A neutral O interstitial in BaPtP (space group P213) (24-atom cell, from the pure elements) was studied in r2SCAN meta-GGA (remark: doubtful: it includes the strain energy of another functional's geometry), where its defect formation enthalpy ΔH_f equals -2.84 eV.
A neutral hafnium antisite on the titanium site in TiZrHf2O8 (space group I-4) (48-atom cell, from the pure elements) was studied in DFT (PBEsol), where its defect formation enthalpy ΔH_f equals -0.91 eV.
A neutral vacant sulfur site (site 3 of 3) in Zn2Cd2S3Se (space group Pm) (32-atom cell, from the pure elements) was studied in PET-MAD-S 1.6 (machine-learned potential), where its defect formation enthalpy ΔH_f equals 2.46 eV.
A neutral vacant silicon site (next to 5 Si and 5 W) in W2GeSi3 (space group Amm2) (36-atom cell, from the pure elements) was studied in rVV10 (remark: doubtful: it includes the strain energy of another functional's geometry), where its defect formation enthalpy ΔH_f equals 1.91 eV.
A neutral vacant sulfur site in Nb2SC MAX phase (space group P63/mmc) (32-atom cell, from the pure elements) was studied in SevenNet-0 (machine-learned potential), where its defect formation enthalpy ΔH_f equals 1.92 eV.
A neutral vacant lutetium site (next to 3 Ni) in CdNiLu4 (space group F-43m) (24-atom cell, from the pure elements) was studied in SevenNet-l3i5+D3(BJ) (machine-learned potential), where its defect formation enthalpy ΔH_f equals 2.02 eV.
A neutral W vacancy in WMoTe4 (space group P21/m) (24-atom cell, from the pure elements) was studied in r2SCAN meta-GGA (remark: doubtful: it includes the strain energy of another functional's geometry), where its defect formation enthalpy ΔH_f equals 1.68 eV.
A neutral vacant gallium site (site 3 of 5) in Ga5In2As7 (space group P1) (28-atom cell, from the pure elements) was studied in PBEsol+D3(BJ) (remark: doubtful: it includes the strain energy of another functional's geometry), where its defect formation enthalpy ΔH_f equals 3.73 eV.
Within DFT (PBE), a neutral carbon interstitial in hexagonal pentavanadium trisilicide (32-atom cell, V-rich) is found to have a defect formation enthalpy ΔH_f of -2.61 eV.
A neutral nickel antisite on the cobalt site in NiCo3Si8 (space group Pm-3m) (24-atom cell, from the pure elements) was studied in MACE-MPA-0 (machine-learned potential), where its defect formation enthalpy ΔH_f equals 0.30 eV.
Within PET-OMAD-S (machine-learned potential), a neutral vacant tellurium site in TlLi3Te3 (space group Pm-3m) (28-atom cell, from the pure elements) is found to have a defect formation enthalpy ΔH_f of -0.11 eV.
Within r²SCAN+D4, a neutral vacant arsenic site (next to 3 Ga and 1 In) in Ga2In4P3As3 (space group Cm) (36-atom cell, from the pure elements) (remark: doubtful: it includes the strain energy of another functional's geometry) is found to have a defect formation enthalpy ΔH_f of 3.16 eV.